{"formula": "In5AlP5As", "sg": "Pm", "case": "neutral Al-on-In antisite (site 5 of 5), 24-atom cell, from the pure elements", "xc": "PET-MAD-S 1.6 (machine-learned potential)", "defect formation energy [eV]": -0.6}